Simulation summary

Crystal; Case; Theory; Remark; Result
tetragonal TiSrO3; ruthenium incorporated on the titanium sublattice, spin-polarized, total moment 2 μB at charge state 0 and 1 μB at charge state -1; DFT-HSE06; "the carrier changes its orbital on the way; depends on the cell's size; may include a distortion of the host itself; from an extrapolated curve; such barriers missed their lab check, and real ones can be far lower"; "classical barrier for electron capture at charge state 0 (configuration-coordinate diagram) 0.01 eV; height of the crossing point above the initial-state minimum in the configuration coordinate diagram, hole capture at q = -1 0.75 eV"
amorphous InGaZnO4 with 6.9 OH per nm²; band of the bend of OH bonded to two Zn (one mode per cell) at the reacting site after the step O-H* + O-MoO2Cl* → (O)2MoO2* + HCl (earlier: MoO2Cl2 binds at O-H and loses Cl as HCl), 1.2 nm² cell; rev-vdW-DF2; "not checked against measurements; one small patch, and a learned potential made the glass; the product may have lower forms"; IR intensity per cell from the dynamic dipole normal to the surface 4.3 km/mol
hexagonal GaN; gallium vacancy adjacent to germanium incorporated on the gallium sublattice, spin-polarized, total moment 1 μB at charge state -1 and 0 μB at charge state -2; HISS; such barriers missed their lab check, and real ones can be far lower; "classical barrier for electron capture at charge state -1 (configuration-coordinate diagram) 0.32 eV; Marcus barrier height for electron trapping at the defect with charge -1 0.36 eV; Marcus barrier height for hole trapping at the defect with charge -2 0.87 eV"
reaction Ti(CH3C(CH3)O)* → Ti* + CH3C(CH3)O* on Si/Ti-terminated C54-TiSi2(131) (axes a < b < c); -; r2SCAN+rVV10//rev-vdW-DF2; the same calculation in rev-vdW-DF2 missed its lab check; ETS − EIS, with the adsorbed reactant as initial state 1.51 eV